F on O's site in amorphous In-Ga-Zn oxide (In:Ga:Zn = 5:1:6), at an O site originally bonded to Zn at 1.97 Å, In at 2.05 Å, In at 2.12 Å, Zn at 2.33 Å, Fermi level at the conduction band minimum, against ½F2 and ½O2 | r2SCAN (remark: a learned potential made the glass; not checked against measurements; one site in one model; includes a lasting rearrangement of the glass) | formation energy (charge +1): -1.61 eV
gas-phase ion-pair formation e⁻ + Hf(NMe2)(OH) → Hf(OH)⁻ + NMe2⁺ (rearranged) + e⁻ | PBE0-D3(BJ)//ωB97X-D3(BJ) (remark: not checked against measurements) | thermochemical threshold energy at 0 K: 9.61 eV
the reaction Al(dmap)(CH3)* → Al(dmap)* + CH3* on Al-terminated Ni2Al3(10-11), dmap: 1-dimethylamino-2-propoxide | r2SCAN+rVV10//rev-vdW-DF2 (remark: the same calculation in rev-vdW-DF2 missed its lab check) | activation barrier from the adsorbed reactant: 0.67 eV
gas-phase insertion reaction of SiCl2 with Ta(CH3)3Cl2 giving Ta(SiCl3)(CH3)3Cl | collision-limit rate theory on PW6B95-D3(BJ)//ωB97X-D3(BJ) (remark: the same calculation in ωB97M-V missed its lab check on rates; no saddle was found, and the real rate may be far lower; may be far slower at low pressure) | log10 of an upper bound on the rate constant in cm³ molecule⁻¹ s⁻¹ (100 °C, high-pressure limit): -9.6 | log10 of an upper bound on the rate constant in cm³ molecule⁻¹ s⁻¹ (200 °C, high-pressure limit): -9.5 | log10 of an upper bound on the rate constant in cm³ molecule⁻¹ s⁻¹ (300 °C, high-pressure limit): -9.5 | log10 of an upper bound on the rate constant in cm³ molecule⁻¹ s⁻¹ (400 °C, high-pressure limit): -9.6